DFT results

## F3RbTa (#221), (001) plane strained biaxially by -2.25%, remaining dimensions unchanged
DFT-HSE06 results
D(E) averaged from about 0.2 eV below to about 0.2 eV above E_F: 0.825 states/eV per atom
strain-induced change in total energy: 9.356 meV per atom
average in-plane normal stress (+ tensile, − compressive): -4.623 GPa